ZrCu4Ga in F-43m
functional: DFT (PBEsol)
bulk modulus: 149 GPa

Ti2TaCu3 in Cmmm
functional: PET-MAD-S 1.6 (machine-learned potential)
bulk modulus: 140 GPa

Ga$_3$InP$_2$Sb$_2$ in No. 35
functional: MACE-MPA-0 (machine-learned potential)
bulk modulus: 57 GPa

IrV$_2$ in No. 139
functional: PET-OMat-S (machine-learned potential)
bulk modulus: 228 GPa